Task: estimate the r2SCAN result for tetragonal Mg7In (space group I4/mmm, tetragonal) (remark: metallic, and in good metals electrons carry most of the heat).
Answer: bulk-to-shear modulus ratio 1.78, longitudinal sound velocity v_L 5.27 km s⁻¹, transverse sound velocity 2.99 km s⁻¹, average sound speed v_avg 3.32 km s⁻¹, characteristic Debye temperature Θ 350 K and minimum lattice thermal conductivity κ_min 0.79 W/m-K

Task: estimate the r²SCAN+rVV10 result for rhombohedral Bi2Ge3Se6 (space group R3m, rhombohedral) (remark: metallic, and in good metals electrons carry most of the heat).
Answer: bulk-to-shear modulus ratio 1.74, longitudinal sound velocity v_L 2.96 km s⁻¹, transverse sound velocity 1.69 km s⁻¹, average sound speed v_avg 1.88 km s⁻¹, characteristic Debye temperature Θ 190 K and minimum lattice thermal conductivity κ_min 0.41 W/m-K

Task: estimate the r2SCAN result for orthorhombic RhGa2Sn (space group Cmcm, orthorhombic) (remark: metallic, and in good metals electrons carry most of the heat).
Answer: bulk-to-shear modulus ratio 2.74, longitudinal sound velocity v_L 4.43 km s⁻¹, transverse sound velocity 2.19 km s⁻¹, average sound speed v_avg 2.46 km s⁻¹, characteristic Debye temperature Θ 282 K and minimum lattice thermal conductivity κ_min 0.73 W/m-K

Task: estimate the r2SCAN result for tetragonal YRh2PtB (space group P4/mmm, tetragonal) (remark: metallic, and in good metals electrons carry most of the heat).
Answer: bulk-to-shear modulus ratio 2.46, longitudinal sound velocity v_L 5.23 km s⁻¹, transverse sound velocity 2.68 km s⁻¹, average sound speed v_avg 3.01 km s⁻¹, characteristic Debye temperature Θ 364 K and minimum lattice thermal conductivity κ_min 0.97 W/m-K

Task: estimate the r2SCAN result for orthorhombic YCuAg2 (space group Cmcm, orthorhombic) (remark: metallic, and in good metals electrons carry most of the heat).
Answer: bulk-to-shear modulus ratio 2.72, longitudinal sound velocity v_L 4.16 km s⁻¹, transverse sound velocity 2.07 km s⁻¹, average sound speed v_avg 2.32 km s⁻¹, characteristic Debye temperature Θ 259 K and minimum lattice thermal conductivity κ_min 0.65 W/m-K

Task: estimate the r2SCAN result for tetragonal Ca4SiP4 (space group P42/nmc, tetragonal).
Answer: bulk-to-shear modulus ratio 1.61, longitudinal sound velocity v_L 6.63 km s⁻¹, transverse sound velocity 3.86 km s⁻¹, average sound speed v_avg 4.29 km s⁻¹, characteristic Debye temperature Θ 448 K and minimum lattice thermal conductivity κ_min 0.98 W/m-K

Q: What does r²SCAN+rVV10 give for tetragonal La5InSe4 (space group I4/m, tetragonal) (remark: metallic, and in good metals electrons carry most of the heat)?
A: The bulk-to-shear modulus ratio is 1.91, the longitudinal sound velocity v_L is 4.21 km s⁻¹, the transverse sound velocity is 2.34 km s⁻¹, the average sound speed v_avg is 2.60 km s⁻¹, the characteristic Debye temperature Θ is 251 K and the minimum lattice thermal conductivity κ_min is 0.52 W/m-K.

Task: estimate the r2SCAN result for orthorhombic Na5VO5 (space group Pbcm, orthorhombic).
Answer: bulk-to-shear modulus ratio 1.78, longitudinal sound velocity v_L 5.72 km s⁻¹, transverse sound velocity 3.24 km s⁻¹, average sound speed v_avg 3.61 km s⁻¹, characteristic Debye temperature Θ 449 K and minimum lattice thermal conductivity κ_min 1.2 W/m-K

Q: What does r2SCAN give for FeAuZn6 (space group P4/mmm) (remark: metallic, and in good metals electrons carry most of the heat)?
A: The bulk-to-shear modulus ratio is 3.36, the longitudinal sound velocity v_L is 4.12 km s⁻¹, the transverse sound velocity is 1.90 km s⁻¹, the average sound speed v_avg is 2.14 km s⁻¹, the characteristic Debye temperature Θ is 265 K and the minimum lattice thermal conductivity κ_min is 0.76 W/m-K.

Task: estimate the r2SCAN result for trigonal Ba2PdSn6 (space group P-3m1, trigonal) (remark: metallic, and in good metals electrons carry most of the heat).
Answer: bulk-to-shear modulus ratio 1.59, longitudinal sound velocity v_L 3.01 km s⁻¹, transverse sound velocity 1.76 km s⁻¹, average sound speed v_avg 1.95 km s⁻¹, characteristic Debye temperature Θ 189 K and minimum lattice thermal conductivity κ_min 0.38 W/m-K

Task: estimate the r²SCAN+U result for trigonal Sr3Fe2SnO9 (space group P-3m1, trigonal) (remark: metallic, and in good metals electrons carry most of the heat).
Answer: bulk-to-shear modulus ratio 1.67, longitudinal sound velocity v_L 7.02 km s⁻¹, transverse sound velocity 4.05 km s⁻¹, average sound speed v_avg 4.49 km s⁻¹, characteristic Debye temperature Θ 583 K and minimum lattice thermal conductivity κ_min 1.6 W/m-K

Task: estimate the r2SCAN result for orthorhombic ZrPdSb (space group Pnma, orthorhombic) (remark: metallic, and in good metals electrons carry most of the heat).
Answer: bulk-to-shear modulus ratio 4.05, longitudinal sound velocity v_L 4.53 km s⁻¹, transverse sound velocity 1.95 km s⁻¹, average sound speed v_avg 2.21 km s⁻¹, characteristic Debye temperature Θ 243 K and minimum lattice thermal conductivity κ_min 0.64 W/m-K